PtAu4Cu5 (space group P4/mmm), (110) surface, 7.9 Å film by r2SCAN → WF 4.98 eV